Calculated properties

formula & system & theory & remark & result \\
\hline
the gas-phase dissociative ionization e⁻ + Ta(allyl)Cl4 → TaCl4⁺ + allyl + 2 e⁻ & - & r2SCAN-D4//ωB97X-D3(BJ) & not checked against measurements & thermochemical threshold at 0 K 8.76 eV \\
non-crystalline SiO$_{2}$ with 4.1 surface OH per nm² & reaction O-H* + O-HfCl3* → (O)2HfCl2* + HCl (later ligand exchange; following O-H* + HfCl4 → O-HfCl3* + HCl; the grafted Hf is bonded to one O and one OH of the surface), 1.45 nm² cell & HSE06-D3(BJ)//r2SCAN+rVV10 & not checked against measurements; one patch of a glass that a learned potential made & reaction energy including product desorption 0.78 eV; energy of reaction to the adsorbed products (desorption not included) 0.44 eV; desorption energy of the volatile product 0.35 eV \\
Ir(111), with a quarter layer of O in fcc hollows (2×2) & etch step *Ir + *OH + HBr(g) → *Ir-Br + H2O(g) (HBr turning OH into H2O; once the site has reacted with 1 HBr), 1.02 nm² cell & rev-vdW-DF2//r2SCAN+rVV10 & not checked against measurements; no saddle was found; the barrier from the intact adsorbed state is unknown; the reference surface relaxed to a lower form & largest cumulative energy rise from any state to a later one on the reaction and desorption pathway 0.51 eV \\
GaP & H-for-P substitution & G0W0 from r2SCAN + r2SCAN relaxation energies & a charge may not be stable; not converged with the cell's size; not checked against measurements & E(0/−1) - E$_{VBM}$ 1.67 eV; E(−1/−2) - E$_{VBM}$ 1.91 eV \\